First-principles data

Compound  Case  Theory  Remark  Effective correlation energy U (charge +1) [eV]  Effective correlation energy U (charge 0) [eV]  Effective correlation energy U (charge -1) [eV]
near-interfacial C_i defect in the SiO$_2$-on-4H-SiC(1-100) structure  1.0 Å into the amorphous SiO2 from interface 2, bonded to 1 C + 1 O at charge +2, bonded to 1 C + 1 O + 1 Si at charge -2  DFT-HSE06  one site in one model; includes a wider rearrangement of the stack; the defect moves or rebonds away from this site; not converged with the cell's size; this method missed its lab check  -0.38  3.96  0.10